Computed values

| Crystal | Space group | System | Method | VBM depth below vacuum [eV] |
|---|---|---|---|---|
| Cu2HgGeS2Te2 | Fmm2 | (110) surface, 11.6 Å film | DFT-r2SCAN | 5.29 |
| Pb$_2$SnS$_2$Te(10-10) surface | P-3m1 | film 7.4 angstroms in thickness | SCAN+rVV10 | 5.31 |
| In5NP4 | R3m | (11-20) surface, 6.1 Å film | DFT-PBEsol | 5.12 |
| BiRhBr$_6$ | C2 | nanosheet, 1 layer thick | HISS | 7.66 |